Calculated properties

At the LDA level, half-Heusler TiIrAs shows a harmonic mean of the directional hole effective masses of 0.432 m_e, a Voigt–Reuss–Hill shear modulus of 67.66 GPa, an E_VRH of 182.1 GPa, an elastic modulus C11 of 262.4 GPa and an elastic modulus C12 of 163.9 GPa.
According to r2SCAN, tetragonal MgCdZn₂S₄ (space group I4̄, tetragonal) has a harmonic mean of the directional hole effective masses of 0.472 m_e, a highest zone-center phonon frequency of the computed cell of 345.3 cm^-1 and a mixing enthalpy with respect to I4̄2d CdZnS₂ and I4̄2d MgZnS₂ of 0.215 meV atom⁻¹.
According to optPBE-vdW, monoclinic KNaZnS₂ (space group C2/c, monoclinic) has a harmonic mean of the directional hole effective masses of 1.025 m_e.
At the MN15-L level, rhombohedral Mg₃BeS₂Se₂ (space group R3m, rhombohedral) shows a harmonic mean of the directional hole effective masses of 0.723 m_e.
According to HLE17, trigonal SrPbTeO₆ (space group P312, trigonal) (remark: doubtful) has a harmonic mean of the directional hole effective masses of 5.241 m_e.
According to PBEsol+D3+SOC, trigonal MgZnSe₂ (space group P3m1, trigonal) has a harmonic mean of the directional hole effective masses of 0.327 m_e.
According to r²SCAN+D3(BJ), monoclinic Al₂Te₂ClBr (space group Cm, monoclinic) has a harmonic mean of the directional hole effective masses of 0.467 m_e.
According to r2SCAN, orthorhombic CdZn₂S₂Te (space group Imm2, orthorhombic) has a harmonic mean of the directional hole effective masses of 0.533 m_e.